The (11-20) surface of TaNbC in P3m1 (7.8 Å film) was studied in DFT (r2SCAN), where its DOS near E_F (about ±0.2 eV) equals 0.554 states/eV per atom.
LiBe2PbGe(100) surface in #129 (3.9 Å film) was studied in DFT-PBEsol (remark: doubtful), where its DOS near E_F (about ±0.2 eV) equals 0.379 states/eV per atom.
LaFeGe3 in #107 was studied in DFT-PBEsol, where its DOS near E_F (about ±0.2 eV) equals 0.494 states/eV per atom.
A (111)-oriented film of Ag (silver) (about 12 Å thick, with Au for the outermost Ag) was studied in revPBE, where its DOS near E_F (about ±0.2 eV) equals 0.288 states/eV per atom.
HfZr2N3(001) surface in #71 (14.4 Å film) was studied in DFT-PBE, where its DOS near E_F (about ±0.2 eV) equals 0.362 states/eV per atom.
Within DFT (r2SCAN), AgInSn(010) surface in #38 (6.9 Å film) (remark: doubtful) is found to have a DOS near E_F (about ±0.2 eV) of 0.344 states/eV per atom.
A (100)-oriented film of Fe2Co5 (about 8 Å thick ({310} on the underlying cubic axes), with Ti for the outermost Fe) was studied in RPBE (remark: doubtful), where its DOS near E_F (about ±0.2 eV) equals 1.198 states/eV per atom, its near-E_F spin polarization equals -65.92 % and its maximum spin magnetic moment on a single atom equals 2.459 μ_B.
Within PBE+D3(BJ), TiSSe in #160 (remark: doubtful) is found to have a DOS near E_F (about ±0.2 eV) of 0.314 states/eV per atom.
ordered NiSi0.5Ge0.5(010) surface in #26 (11.3 Å film) was studied in DFT-PBEsol, where its DOS near E_F (about ±0.2 eV) equals 0.517 states/eV per atom.
NiZnSe2 in R-3m was studied in DFT (LDA), where its DOS near E_F (about ±0.2 eV) equals 0.635 states/eV per atom and its average Fermi velocity equals 4.972 10⁵ m/s.
In3N2As in #44 was studied in DFT-PBEsol, where its DOS near E_F (about ±0.2 eV) equals 0.097 states/eV per atom.
GeSiCSn(11-20) surface in #156 (5.6 Å film) was studied in DFT-PBE, where its DOS near E_F (about ±0.2 eV) equals 0.353 states/eV per atom.
A nanosheet of ZrSnS2Se2 in #6 (1 layer) was studied in PBE+D3(BJ), where its DOS near E_F (about ±0.2 eV) equals 0.182 states/eV per atom.
hcp copper(10-10) surface (6.6 Å film) was studied in DFT-PBEsol, where its DOS near E_F (about ±0.2 eV) equals 0.374 states/eV per atom.
The (110) surface of anatase IrO2 in I41/amd (4.1 Å film) was studied in r2SCAN+D3(BJ), where its DOS near E_F (about ±0.2 eV) equals 0.772 states/eV per atom.
The (10-10) surface of ScOs2 in P63/mmc (4.5 Å film) was studied in DFT-PBEsol, where its DOS near E_F (about ±0.2 eV) equals 1.486 states/eV per atom.
PtNiGeSi(110) surface in #99 (9.4 Å film) was studied in DFT-PBE, where its DOS near E_F (about ±0.2 eV) equals 0.243 states/eV per atom.
Within DFT (r2SCAN), C40 vanadium disilicide in #181 is found to have a DOS near E_F (about ±0.2 eV) of 0.553 states/eV per atom.
Hf2Zr2CN3 in #160 was studied in DFT (r2SCAN), where its DOS near E_F (about ±0.2 eV) equals 0.275 states/eV per atom.
Within DFT-PBEsol, Co2PtSi6 in #164 (remark: doubtful) is found to have a DOS near E_F (about ±0.2 eV) of 0.253 states/eV per atom.
A sheet of TaWMo2S8 in Cm (1 layer) was studied in r2SCAN+rVV10, where its DOS near E_F (about ±0.2 eV) equals 0.239 states/eV per atom.
Within DFT (r2SCAN), Hf4PdCd(100) surface in #12 (5.9 Å film) is found to have a DOS near E_F (about ±0.2 eV) of 1.927 states/eV per atom.
Within DFT (r2SCAN), TiTaAl4(010) surface in #38 (7.8 Å film) is found to have a DOS near E_F (about ±0.2 eV) of 0.459 states/eV per atom.
Within DFT-PBEsol, Zr2Si (dizirconium silicide) in #140 is found to have a DOS near E_F (about ±0.2 eV) of 0.505 states/eV per atom.
The (11-20) surface of Ca2P in R-3m (6.2 Å film) was studied in DFT (r2SCAN), where its DOS near E_F (about ±0.2 eV) equals 0.492 states/eV per atom.
Within DFT-PBE, W2CoNi(110) surface in #47 (8.7 Å film) is found to have a DOS near E_F (about ±0.2 eV) of 1.072 states/eV per atom.
Within DFT-PBE, the (11-20) surface of VNbN2 in P3m1 (6.2 Å film) (remark: doubtful) is found to have a DOS near E_F (about ±0.2 eV) of 0.391 states/eV per atom.
A (0001)-oriented film of ReFe3 (about 10 Å thick ({0001} on the underlying hexagonal axes)) was studied in DFT-PBEsol (remark: doubtful), where its DOS near E_F (about ±0.2 eV) equals 1.305 states/eV per atom.
GaVGe2(11-20) surface in #156 (6.2 Å film) was studied in DFT-PBEsol (remark: doubtful: the cell's symmetry or starting geometry may have kept it from a lower structure), where its DOS near E_F (about ±0.2 eV) equals 0.689 states/eV per atom.
A (110)-oriented film of NiAl (nickel monoaluminide) (about 12 Å thick) was studied in DFT-PBE, where its DOS near E_F (about ±0.2 eV) equals 0.493 states/eV per atom.
Within DFT (LDA), CoNiAlAs(010) surface in #26 (5.7 Å film) is found to have a DOS near E_F (about ±0.2 eV) of 0.682 states/eV per atom.
Within DFT (LDA), IrNiGaBi in Pmn21 is found to have a DOS near E_F (about ±0.2 eV) of 0.506 states/eV per atom.